Simulation summary

Nb5ZnSb2 (space group I4/mcm) was studied in r2SCAN, where its average partial charge on niobium by Bader partitioning equals 0.63 e, its average partial charge on zinc by Bader partitioning equals -0.78 e and its average partial charge on antimony by Bader partitioning equals -1.18 e.